Computed values

- O replacing As near the interface of Al₂O₃ on As-terminated In₀.₅Ga₀.₅As(001), 7.3 Å into the In0.5Ga0.5As from interface 1, the upper As-terminated (001) face of In0.5Ga0.5As against Al2O3, at a site bonded to 2 Ga + 2 In: HSE (remark: one site in one model; shallow levels aren't counted) charge state stable throughout the band gap of In₀.₅Ga₀.₅As 1 e